{"formula": "Cs1 O4 Rb2 Re1", "sg": "P-42_1m", "xc": "DFT-LDA", "E_form [eV atom⁻¹]": -1.88}
{"formula": "Cu2C2N2SeS", "sg": "P3m1", "xc": "r²SCAN", "E_form [eV atom⁻¹]": 0.15}
{"formula": "As1 In2 P1", "sg": "R-3m", "xc": "PET-OMat-S+D3(BJ) (machine-learned potential)", "E_form [eV atom⁻¹]": -0.07}
{"formula": "Bi2Se", "sg": "P-3m1", "xc": "OFR2", "remark": "doubtful: it includes the strain energy of another functional's geometry", "E_form [eV atom⁻¹]": -0.22}
{"formula": "Pb4 S3", "sg": "R-3m", "xc": "PET-OMat-S (machine-learned potential)", "E_form [eV atom⁻¹]": -0.35}
{"formula": "Bi2 O6 Pb1 Sn1", "sg": "R3", "xc": "HSE", "remark": "doubtful: it includes the strain energy of another functional's geometry", "E_form [eV atom⁻¹]": -1.22}
{"formula": "Ge5 Pb6 Sn3", "sg": "Cm", "xc": "DFT-LDA", "remark": "doubtful: it includes the strain energy of another functional's geometry", "E_form [eV atom⁻¹]": 0.20}
{"formula": "Ga1 Hg1 La1", "sg": "P6_3/mmc", "xc": "GGA-PBEsol", "E_form [eV atom⁻¹]": -0.60}